Simulation summary

Task: estimate the PBEsol result for a neutral iodine vacancy (site 1 of 2) in CoY7I12 [R-3, No. 148] (40-atom supercell) (remark: doubtful).
Answer: net spin moment of the cell 0.020 μB and largest spin moment on one atom 0.107 μB

Q: What does PBEsol give for the (110) facet of GaNiV [I4mm, No. 107] (7.5-Å-thick slab)?
A: The surface energy is 2.04 J/m².

Q: What does PET-MAD-S 1.6 (machine-learned potential) give for a neutral magnesium interstitial in In8Mg4Ba [C2/m, No. 12] (26-atom supercell, referenced to the pure elements)?
A: The defect formation energy is 1.04 eV.

Task: estimate the TM result for a neutral sulfur vacancy (next to 2 Mo and 1 V) in MoReV2S8 [Pmm2, No. 25] (24-atom supercell, referenced to the pure elements) (remark: doubtful: it includes the strain energy of another functional's geometry).
Answer: defect formation energy 2.98 eV

Q: What does optPBE-vdW give for a neutral rhodium vacancy (site 2 of 3) in CuRh3 [C2/m, No. 12] (32-atom supercell)?
A: The density of states within about 0.4 eV of the Fermi level is 1.476 states/eV per atom.

Q: What does PBEsol give for ordered MgZn0.25Cd0.75LaIn [P-43m, No. 215]?
A: The transverse speed of sound in a polycrystal is 2.147 km/s and the elastic Debye temperature is 244.0 K.

Q: What does HISS give for the (11-20) facet of TlRuTeO6 [P312, No. 149] (7.9-Å-thick slab)?
A: The net moment is 0.04 μB per atom.

Task: estimate the HSE06 result for chlorine on the oxygen site (site 3 of 3) in NbCsP2O8 [C2/m, No. 12] (1 out of 24).
Answer: lattice constant a 8.842 Å, lattice constant b 5.325 Å, lattice constant c 9.230 Å, mean distance from the doped site to its nearest neighbour 2.103 Å and change in volume per atom 3.799 %

Task: estimate the r2SCAN result for the (11-20) facet of rubidium nickel tribromide [P6_3/mmc, No. 194] (14.5-Å-thick slab) (remark: not the ground state).
Answer: electron affinity 4.51 eV

Task: estimate the r2SCAN result for IrCa2Sr [Cmcm, No. 63].
Answer: density of states within about 0.4 eV of the Fermi level 0.504 states/eV per atom

Q: What does rVV10 give for the (010) surface of PuCoC2 [Amm2] (9.0 Å film) (remark: doubtful)?
A: The net moment is 1.24 μB per atom.

Q: What does r2SCAN give for In substituting for Bi in Ba4ScBi3O12 [Im-3m] (1 in 6)?
A: The substitution energy is -2.07 eV.

Task: estimate the PBEsol result for the (110) surface of Ru4PdSi5 [P4/mmm] (4.1 Å film).
Answer: surface energy 1.74 J/m²

Task: estimate the LDA result for the (311) facet of L12 Pd3Ti (3.5-Å-thick slab).
Answer: density of states within about 0.2 eV of the Fermi level 0.810 states/eV per atom

Q: What does HISS give for the (11-20) facet of Y2MgGeO6 [R-3, No. 148] (5.4-Å-thick slab)?
A: The calculated band gap is 5.63 eV.

Q: What does r2SCAN+rVV10+SOC give for Ir2W3NbTa4 [Amm2, No. 38]?
A: The density of states within about 0.4 eV of the Fermi level is 0.625 states/eV per atom.

Q: What does r2SCAN give for a neutral lanthanum-on-bismuth antisite (site 1 of 2) in AlBi2LaO6 [R3, No. 146] (30-atom supercell, referenced to the pure elements)?
A: The defect formation energy is -5.82 eV.

Q: What does r2SCAN+SOC give for Sn substituting for Al (site 4 of 4) in MnAl5 [P21/m] (1 in 30) (remark: doubtful: it includes the strain energy of another functional's geometry)?
A: The substitution energy is 0.54 eV.

Task: estimate the r2SCAN result for ThFr2I6 [P-3m1, No. 164].
Answer: volume 50.3 Å³ per atom

Task: estimate the vdW-DF-cx result for Au substituting for Pd (site 3 of 4) in WPd9Zn2 [P4/mmm] (11.1% Au).
Answer: density of states within about 0.4 eV of the Fermi level 0.530 states/eV per atom

Q: What does PBEsol give for V [Pm-3n]?
A: The density of states within about 0.4 eV of the Fermi level is 1.401 states/eV per atom.

Task: estimate the PBEsol result for the (010) facet of lanthanum niobate [P2/c, No. 13] (17.0-Å-thick slab).
Answer: electron affinity 3.53 eV

Task: estimate the PET-OMAD-S (machine-learned potential) result for ordered Mg0.5Zn0.5Sc [P4/mmm, No. 123].
Answer: volume 20.3 Å³ per atom

Task: estimate the HSE06 result for the (11-20) facet of AuPd2Pt [C2/m, No. 12] (4.2-Å-thick slab) (remark: doubtful: it includes the strain energy of another functional's geometry).
Answer: surface energy 1.59 J/m²